DFT results

Within PBEsol on r²SCAN geometries, Rh on C's site in HfC in Fm-3m (rich limits set by the pure elements or spontaneous vacancies, ignoring other compounds) (remark: not checked against measurements) is found to have a defect formation energy of dissolved Rh, Hf-rich chemical potentials, bulk Rh reference of 3.76 eV and a defect formation energy of dissolved Rh, C-rich chemical potentials, bulk Rh reference of 4.98 eV. Within LDA, Sr+Zr co-substituted AlN in the zinc blende structure (cation site fractions: Sr 8.33%, Zr 8.33%) (no applied stress, one SQS realization with cell contents Al40Sr4Zr4N48) (remark: not checked against measurements) is found to have an a lattice parameter of 4.475 Å. Within r²SCAN+rVV10//rev-vdW-DF2, Si3H8 adsorbed on Si-terminated NbSi2(10-12) precovered with 16.3 F per nm² (1.53 nm² cell) (remark: the same calculation in rev-vdW-DF2 missed its lab check on clean surfaces; the surface itself rearranges; the layer rearranges into a lower form than its reference; it may split as it lands; an adsorbed state may be short-lived; the layer has a lower arrangement that the search missed; may include a further rebuilding of the surface; it binds differently on the clean surface) is found to have an adsorption energy difference from the bare surface (positive if weaker) of 1.26 eV. The recoil ejection of GeBr from the surface of Br-modified Ge(100) (6.3 Br atoms/nm² added to the clean p(2×2) buckled-dimer surface) (GeBr recoiling as a unit along the outward normal, bound to the surface by 3 Ge–Ge bonds, its Ge initially 2.18 Å below the uppermost atom, 1.28 nm² supercell at 0 K) was studied in r²SCAN molecular dynamics (remark: this method missed its lab check on differences between elements' cohesive energies; the threshold for a recoil of one of its atoms alone could be quite different), where its threshold energy for recoil ejection equals 6.84 eV and its Eth(recoil)/E_removal(frozen atoms) equals 1.43. the gas-phase ligand exchange AlH(CH3CH(CH3)O)(CH3) + SiH4 → AlH2(CH3CH(CH3)O) + SiH3CH3 was studied in ωB97X-D3(BJ), where its length of the newly formed Al–H bond in the first product equals 1.58 Å, its Mayer's bond order for the new aluminum-hydrogen bond in the first-listed product equals 0.96, its q_Al (Hirshfeld, product 1) equals 0.55 e, its new Si–C bond length in the second product equals 1.87 Å, its Mayer bond order (MBO) of the newly formed Si–C bond in the second product equals 1.10 and its charge on the silicon centre in the second product by Hirshfeld partitioning equals 0.31 e. Within r²SCAN, platinum dialuminide in Fm-3m, no. 225 (fluorite-type structure, uniaxial strain normal to (111), lateral lattice fixed) is found to have an effective elastic modulus of the slowest sound wave at tensile strain ε = 18% of 11.1 GPa. Within r²SCAN, an In atom (bonded to 6 O at 2.06 to 2.51 Å) in In-Ga-Zn oxide (amorphous, 3:2:1 metal atomic ratio) (quenched sample no. 6, free of defects) (remark: such values missed their lab check, which had only other elements; a learned potential made the glass) is found to have a QCC C_Q for In-115 of -166 MHz and an EFG tensor asymmetry of 0.49. An O atom (bonded to 2 Ga and 1 Zn; 3.13 Å from the defect) at interstitial H (charge -1; as a hydroxyl; nearest metals Zn at 2.4 Å, Ga at 2.6 Å, Zn at 2.6 Å, Ga at 2.7 Å and Zn at 2.8 Å) in amorphous In-Ga-Zn oxide (In:Ga:Zn = 1:1:4) was studied in LAK on r²SCAN geometries (remark: such values missed their lab check; a learned potential made the glass; the structure isn't a minimum in HSE06; it may ionize in a larger cell; metals trap two of the electrons, and in HSE06 such forms are almost never as stable as charge +1; includes a lasting rearrangement of the glass), where its ¹⁷O quadrupole coupling constant (C_Q) equals 5.58 MHz.